DFT results

AlFeMn (Fmm2, No. 42) by rev-vdW-DF2 → magnetization M 0.07 μB per atom